Calculated properties

With RPBE//rev-vdW-DF2, we obtain for the reaction Si2H6* → 2 SiH3* on Mo(110) precovered with 8.0 O per nm² (1.12 nm² cell) (remark: the layer rearranges into a higher form than its reference, and a lower one may exist) an ETS relative to the gas-phase reactant of -0.55 eV.

With RPBE//rev-vdW-DF2, we obtain for the reaction Rh(C2H4)2(Cp)* → Rh(C2H4)2* + (Cp)* on Rh(111) precovered with 12.7 H per nm² (1.57 nm² cell) (remark: any barrier to entering the layer is left out; DFT didn't follow the whole path; the saddle is mainly another motion than the bond's breaking) an ETS relative to the gas-phase reactant of 1.27 eV.

With r2SCAN+rVV10//rev-vdW-DF2, we obtain for the reaction Ru(C6H6)(tmm)* → Ru(CH2C(CH)CH2)(C6H6)* + H* on Ru(0001) precovered with 12.6 O per nm² (1.59 nm² cell, tmm: trimethylenemethane) (remark: the same calculation in rev-vdW-DF2 missed its lab check on clean surfaces' barriers; the barrier may be too low, as DFT didn't follow the whole path; any barrier to entering the layer is left out) an ETS relative to the gas-phase reactant of -0.41 eV.